First-principles data

We ran optB88-vdW//rev-vdW-DF2 on Ru(acac)3 adsorbed on Ru(0001) precovered with 3.1 C2H5 per nm² (1.59 nm² cell, acac: acetylacetonate) (remark: the same calculation in rev-vdW-DF2 missed its lab check on clean surfaces) and found that its adsorption energy ΔE<sub>ads</sub> (exothermic negative) is -2.88 eV and its adsorption energy penalty vs. the clean surface (positive = weaker binding) is 0.20 eV.